Simulation summary

Crystal & Space group & Functional & Remark & Energy of formation [eV per atom] \\
\hline
Sn$_{2}$GeSiO$_{8}$ & Cmm2 & revTPSS & doubtful: it includes the strain energy of another functional's geometry & -1.94 \\